Calculated properties

The reaction O-H* + Ni(iPr-amd)2 → O-Ni(iPr-amd)* + HiPr-amd (first ligand exchange; iPr-amd = N,N'-diisopropylacetamidinato) on hydroxylated α-Al2O3(0001), with 15.3 bridging OH per nm² (1.37 nm² cell) was studied in RPBE//r2SCAN+rVV10 (remark: not checked against measurements), where its adsorption energy prior to reaction, negative for binding equals 1.08 eV, its E(separated products) − E(separated reactants) equals 0.87 eV, its reaction energy at the most stable site found, from separated reactants to separated products equals 0.75 eV, its energy change from separated reactants to products still adsorbed on the surface equals 1.95 eV and its ΔE_des of the gaseous product equals -1.08 eV.